First-principles data

r2SCAN+rVV10 gives the band of the Si-O stretch of OH bonded to Si (one mode per cell) at the reacting site after the step O-H* + InMe3 → O-InMe2* + CH4 on OH-terminated α-cristobalite SiO2(101) with 4.9 single Si-OH groups per nm² (supercell cross-section 1.6 nm²) (remark: the product may have lower forms) a mean length of the stretching bonds of 1.628 Å and a Cartesian force constant between the bond's two atoms (along the bond) of 26.3 eV/Å².